DFT-PBEsol run on RuPt7Al8 (space group Pm-3m) finished: energy of formation = -0.92 eV per atom
DFT-PBEsol run on Ag4In4S3Se5 (space group P1, triclinic) finished: energy of formation = -0.39 eV per atom
hybrid DFT (HSE06) run on AgAl3Ga4 (space group C2/m, monoclinic) (remark: doubtful: it includes the strain energy of another functional's geometry) finished: energy of formation = 0.08 eV per atom
rev-vdW-DF2 run on Hf2S2SeTe, two-dimensional crystal (remark: doubtful: it includes the strain energy of another functional's geometry) finished: energy of formation = -1.32 eV per atom